DFT results

At the PBE0-D3(BJ)//ωB97X-D3(BJ) level, the gas-phase ion-pair formation e⁻ + SeMe(SH) → SeMe⁺ + SH⁻ + e⁻ (remark: not checked against measurements) shows a thermochemical threshold energy at 0 K of 9.05 eV. According to r2SCAN on r2SCAN+rVV10 geometries, a polar o-phase (Pca21) Hf0.5Zr0.5O2 (001) film with 2 layers of metal ions and vacuum on both sides (spontaneous polarization along c, Hf/Zr/Hf/Zr plane sequence, 1 OH⁻/26 Å² added to the + face, 1 H⁺/26 Å² to the − face) (remark: not checked against measurements; it may have no barrier to the lower form; only metastable) has a surface energy (mean of both faces, relative to the crystal and free H2O at 0 K) of 1.2 J/m² and an energy relative to the bulk monoclinic (P21/c) phase and free H2O at 0 K of 1014.5 meV per cation.